Within r2SCAN meta-GGA, the (101) surface of Pd5SnSi [P4/mmm] (ending in Pd over Pd and Pd and, on the other side, ending in Pd over Pd and SnSi) is found to have an avg. surface energy γs of 1.54 J/m² and a directionally averaged mean tensile surface stress f of 1.6 N/m. Within r2SCAN meta-GGA, the (011) surface of CuAlTeSe [I212121] (ending in Te over Al and, on the other side, ending in Cu over Se) is found to have an avg. surface energy γs of 0.43 J/m² and a directionally averaged mean tensile surface stress f of 0.0 N/m. Within r2SCAN+rVV10, the MgGa₂SnAs₄(101) surface [I4̄2m, tetragonal] (Sn termination above As and, on the other side, As termination above Ga, As and Mg) is found to have an avg. surface energy γs of 1.07 J/m² and a directionally averaged mean tensile surface stress f of 0.9 N/m. the Ca₄Sb₂S(001) surface [I4̄2d, tetragonal] (half a layer of S termination above 2 Ca) was studied in r2SCAN+rVV10, where its avg. surface energy γs equals 0.76 J/m², its depth of empty surface states below the conduction band minimum equals 0.65 eV and its directionally averaged mean tensile surface stress f equals 0.1 N/m. the MnPd₆In(100) surface [P4/mmm, tetragonal] (MnPd₂In termination above 4 Pd and, on the other side, 4 Pd termination above MnPd₂In) was studied in r2SCAN meta-GGA, where its avg. surface energy γs equals 1.55 J/m² and its directionally averaged mean tensile surface stress f equals 2.0 N/m. Within r2SCAN meta-GGA, the WMoFeB₂(112) surface [Imm2, orthorhombic] (B termination above Mo and, on the other side, B termination above W) is found to have an avg. surface energy γs of 3.13 J/m² and a directionally averaged mean tensile surface stress f of 3.6 N/m. Within r2SCAN meta-GGA, the AgZn₂GaSe₄(001) surface [Pm, monoclinic] (AgSe termination above GaSe and, on the other side, ZnSe termination above ZnSe and GaSe) is found to have an avg. surface energy γs of 0.25 J/m² and a directionally averaged mean tensile surface stress f of 0.1 N/m. The (001) surface of La4CoSnBi [Cmcm] (ending in 2 La over La2CoSnBi and, on the other side, ending in La2CoSnBi over 2 La) was studied in r2SCAN meta-GGA, where its avg. surface energy γs equals 0.83 J/m² and its directionally averaged mean tensile surface stress f equals 0.7 N/m.